Calculated properties

GGA-PBEsol predicts that monoclinic PbCu2O2 [C2/c] ([001], [010] shear strain component = +2.25%) has a ΔE vs. the undeformed cell of 0.492 meV atom⁻¹ and a shear stress τ of 0.469 GPa.

GFN1-xTB (tight binding) predicts that monoclinic AlIn3N4 [Pm] (-2% [100] uniaxial strain) has a ΔE vs. the undeformed cell of 2.241 meV atom⁻¹ and a uniaxial tensile stress (negative in compression) of -2.205 GPa.

GGA-PBE gives rhombohedral GeTe (-1.2% [0001] uniaxial strain) a ΔE vs. the undeformed cell of 0.910 meV atom⁻¹ and a uniaxial tensile stress (negative in compression) of -0.810 GPa.

PET-OMat-S (machine-learned potential) gives trigonal Cd2SrSb2 [P-3m1] (+2.25% isotropic strain within the (10-10) plane) a ΔE vs. the undeformed cell of 6.310 meV atom⁻¹ and a half-trace of the in-plane stress tensor (compression negative) of 1.387 GPa.